Simulation summary

substitutional P on Si sites at the (114)[1-10] symmetric tilt grain boundary of C11b-MoSi₂, Si substitutional site, 0.7 Å off the boundary plane, 1 solute/0.81 nm²
functional: r2SCAN meta-GGA
remark: not checked against measurements
segregation energy from a substitutional site in bulk MoSi2 (negative if bound): -0.27 eV